Compound  Symmetry  Case  Method  Remark  Electron band mass [m_e]
Al2TeSe4  C2/m  in the Ga2TeSe4 lattice  rVV10  -  0.24
barium calcium bismuth bromide BaCaBiBr  R-3m  -  TASK  -  0.85
ZnAl2O4 spinel  Fd-3m  +3% shear strain between [001] and [110]  DFT-PBEsol  -  0.34
magnesium beryllium selenide MgBe3Se4  P-43m  biaxial ε∥ = -3%, (001) plane  DFT-PBEsol  -  0.42
In2PbMo2O8  R-3m  -  DFT (r2SCAN)  doubtful  1.97
MgCu2SiSSe3  Cm  +1.6% biaxial strain in the (001) plane, other dimensions held  WC  -  0.15
CIN  R3m  external pressure of 2 GPa  rVV10  -  0.87
indium gallium aluminum nitride InGa3Al2N6  C222  -  DFT-PBEsol  -  0.19
vanadium molybdenum oxide V2MoO8  Cmm2  [100] axis strained uniaxially by +1.5%  GLLB-SC  -  1.04
KScSiSe2S2  P2_1  -  hybrid DFT (HSE06)  -  1.42
magnesium lead mercury telluride MgPbHg2Te4  I-42m  -  DFT-PBEsol  doubtful: the gap is so narrow that the bands may be inverted  0.19
ThZrTiO6  Cm  -1.6% uniaxial strain along [100]  DFT (r2SCAN)  doubtful  3.79
orthorhombic SnSe  Pnma  -  rev-vdW-DF2  -  0.16
Zn4P6N12S  I-43m  [111] axis strained uniaxially by -1.5%  hybrid DFT (HSE06)  -  1.41
SrSbVO5  P-1  biaxial ε∥ = -2%, (100) plane  DFT-PBEsol  doubtful  2.54
palmierite-type Sr3V2O8  -  biaxial ε∥ = -1%, (10-10) plane  DFT (r2SCAN)  doubtful  2.18
indium bismuth tantalum oxide InBiTa2O8  I-4  in the InBiV2O8 lattice  mBJ  -  1.09
KBaAs  F-43m  on the lattice of KBaSb  hybrid DFT (HSE06)  -  0.22
cadmium hafnium nitride CdHfN2  P3m1  -  DFT (r2SCAN)  -  0.23
sodium chromium hydride Na3CrH6  C2/m  -  hybrid DFT (HSE06)  -  0.66
Rb3SbO4  Imm2  on the lattice of Cs3SbO4  PBEsol+D3  -  0.45
CaIrO3-type Al2O3  -  -  MVS  -  0.38
C4H6N4O3S2  P-1  external pressure of 2 GPa  HSE06+D3(BJ)  doubtful: the cell isn't fully relaxed  2.30
C2HgN2Te2  C2/m  -  TASK  -  0.59